Simulation summary

With r2SCAN, at 300 K with vibrations, we obtain for Cs3P7 in P4_1 a phonon-corrected volume V at 300 K from the r2SCAN meta-GGA of 36.44 Å³ per atom.